Computed values

Mg4PBr5 (P-62m), on the lattice of Mg4PCl5 | DFT-PBE | mean distance to the nearest neighbour 2.504 Å | mean distance from the Br site to its 3 nearest neighbours 2.589 Å
cadmium cobalt oxide CdCoO2 (No. 166), -3.6% biaxial strain in the (11-20) plane, other dimensions held | DFT-PBEsol | mean distance to the nearest neighbour 2.091 Å | shortest distance from O to its first shell of neighbours 2.036 Å | longest distance from O to its first shell of neighbours 2.284 Å
Ta3Mo intermetallic (No. 123), -2.25% biaxial strain in the (001) plane, other dimensions held | DFT (LDA) | mean distance to the nearest neighbour 2.746 Å | shortest distance from Mo to its first shell of neighbours 2.746 Å | longest distance from Mo to its first shell of neighbours 2.746 Å
TiMoRu6 intermetallic (No. 187), +1.6% biaxial strain in the (11-20) plane, other dimensions held | DFT-PBEsol | mean distance to the nearest neighbour 2.682 Å | shortest distance from Ti to its first shell of neighbours 2.668 Å | longest distance from Ti to its first shell of neighbours 2.773 Å